## a-Al2O3 with a surface OH coverage of 7.2 per nm², reaction O-H* + MoO2Cl2 → O-MoO2Cl* + HCl at a full inhibitor layer of HCOOH (bound by HCOOH + OH* → CHO2* + H2O; 4.5 per nm²), less one molecule per cell,, 1.11 nm² periodic slab model
optB88-vdW//r2SCAN+rVV10 results
remark: not checked against measurements; an unconfirmed saddle; one patch of a glass that a learned potential made; the slab has a lower form
energy of the transition state with respect to the separated reactants: 0.24 eV
activation energy from the adsorbed state: 1.18 eV

## gas-phase reaction SeHMe → SeMe + H
a collision-limit estimate on CCSD(T)//PBE0-D3(BJ) results
remark: not checked against measurements
log10 of the upper limit to the high-pressure-limit rate constant (s⁻¹) at 200 °C: -18.9
log10 of the upper limit to the high-pressure-limit rate constant (s⁻¹) at 300 °C: -12.8
log10 of the upper limit to the high-pressure-limit rate constant (s⁻¹) at 400 °C: -8.5